Simulation summary

initially bare Ru(10-10), after adsorbing 1.1 Cl per nm², 0.92 nm² cell by rev-vdW-DF2//r2SCAN+rVV10 (remark: its electronic state is in doubt; r2SCAN+rVV10 missed its lab check on level shifts; r2SCAN+rVV10's magnetism here may be an artefact) => work function 5.18 eV, modification-induced work function change, ΔΦ 0.17 eV
WSi2 (I4/mmm), free-standing 2 nm diameter [110] nanowire, 106 atoms per repeat, as W36Si70 by PBEsol on rescaled r2SCAN geometries (remark: this method missed its lab check on elements' work functions) => work function 4.47 eV